Calculated properties

Cu2O (Pn-3m), (111) surface, 9.8 Å film by HSE06 hybrid DFT => theoretical direct band gap 1.927 eV [expt.: bulk Cu2O (Pn-3m): band gap = 2.0 eV (0 K)]